{"compound": "MgB2O4 (magnesium metaborate)", "space_group": "C2/c, No. 15", "system": "gap: G0W0", "method": "the Bethe-Salpeter equation (on r2SCAN's bands, from G0W0's gap)", "calculated optical gap (first bright exciton, based on the G₀W₀ band gap) [eV]": 9.84}